Calculated properties

According to transition-state theory on r2SCAN+rVV10 with PBEsol's prefactor, a single Au adatom at a B step (with a triangular microfacet) of Hf(0001) (remark: this method missed its lab check on barriers; the program warned about an electronic state; the slab's magnetism may be an artefact; the prefactor is assumed, and may be tenfold off) has an exchange rate per path for step descent at 25 °C of 9.4 s⁻¹, an exchange rate per path for step descent at 100 °C of 1600 s⁻¹, an exchange rate per path for step descent at 250 °C of 590000 s⁻¹ and an exchange rate per path for step descent at 400 °C of 1.5e+07 s⁻¹.
According to r2SCAN on r2SCAN+rVV10 geometries, a C atom (in C4H10AlO; bonded to H, O and 2 C) of reacted AlMe2(OiPr) (split into C4H10AlO (on Ga and O) and CH3 (on Ga)) on bare (010) β-Ga2O3 (coverage 0.73 per nm²) (remark: the surface is metastable, as it has a lower form; other products may be lower) has a ground-state QTAIM charge of C of 0.50 e, a C Bader charge (core-hole state, incl. hole charge) of -0.57 e and an adsorbate Bader electron gain in the core-hole state (overstates charge transfer) of 0.18.
At the r2SCAN ΔSCF on r2SCAN+rVV10 geometries level, a C atom (in a molecule with no bond to the surface; bonded to 2 N) of intact adsorbed 1,3-dimethylimidazol-2-ylidene on OH/H-terminated Si(100)-(2×1) (one of each per dimer, all OH on the same side of the dimer row) (coverage 0.85 per nm²) (remark: not checked against measurements; the surface is metastable, as it has a lower form; at best metastable, as a reacted form is lower) shows an initial-state part of the C 1s shift (relative to C bonded to 2 N in gaseous IMe) of 1.68 eV.
According to HSE06 hybrid DFT, an O vacancy with added NH near the interface of amorphous HfO2 on amorphous SiO2 (0.3 Å into the amorphous HfO2 from interface 1) (remark: one site in one model) has a net magnetic moment (spin only) in charge state 0 of 0.00 μ_B.
According to RPBE//r2SCAN+rVV10, the etch step *AuF + *F → AuF2(g) (the Au is an adatom, and takes F from the terrace) on Au(111) whose terrace holds 3.4 F atoms per nm² (1.16 nm² cell) (remark: not checked against measurements) has a barrier height above an intermediate of 0.24 eV and a reverse barrier from the adsorbed products of 0.81 eV.
At the r2SCAN with a full core hole level, an O atom (neighbours Zn at 1.82 Å (which has 4 O), Zn at 1.91 Å (4 O), In at 2.14 Å (6 O)) in amorphous indium gallium zinc oxide with an atomic ratio of In:Ga:Zn = 1:1:2 (defect-free, quenched sample 8, 1 eV broadening, energy scale calibrated to ZnO's measured peak) (remark: not checked against measurements; a learned potential made the glass) shows a peak absorption cross section at the oxygen K edge (1st peak out of 6) of 0.87 Mb, an O K-edge XAS intensity at the top of peak 2 of 6 (as a cross section) of 0.79 Mb, an O K-edge XANES peak cross-section (peak 3 of 6) of 0.97 Mb, a cross section at the 4th of 6 maxima in the O K-edge XANES of 0.56 Mb, a cross section at the 5th of 6 maxima in the O K-edge XANES of 0.40 Mb and a cross section at the 6th of 6 maxima in the O K-edge XANES of 0.46 Mb.
At the r2SCAN with a full core hole level, an O atom (neighbours Zn at 1.98 Å (which has 4 O), Zn at 2.02 Å (4 O), In at 2.17 Å (5 O), In at 2.37 Å (6 O)) in indium zinc oxide (amorphous, 1 In per 3 Zn) (defect-free, quenched sample 6, 1 eV broadening, energy scale calibrated to ZnO's measured peak) (remark: such values missed their lab check; a learned potential made the glass) shows an E_onset (O K-edge, σ = 0.25 Mb) of 531.51 eV, an intensity-weighted mean energy of the O K-edge absorption (528–548 eV) of 538.07 eV, a position of the 1st of 3 absorption peaks at the O K edge of 533.6 eV, an energy of the 2nd of 3 maxima in the oxygen K-edge X-ray absorption spectrum of 537.0 eV and an energy of the 3rd of 3 peaks in the O K-edge XAS spectrum of 541.4 eV.
According to rev-vdW-DF2, the reaction SiH3N(CH3)2* → N(CH3)2* + SiH3* on Si-terminated MnP-type RhSi(011) (axes b < a < c) precovered with 3.8 PF3 per nm² (1.58 nm² cell) (remark: this method missed its lab check on clean surfaces' barriers; the layer rearranges into a higher form than its reference, and a lower one may exist; an adsorbed state may be short-lived; it may split as it lands; the barrier may be far too high, as the path may not begin at the reactant's lowest pose; only an estimate, as no saddle converged) has a forward activation barrier from the adsorbed reactant of 0.40 eV.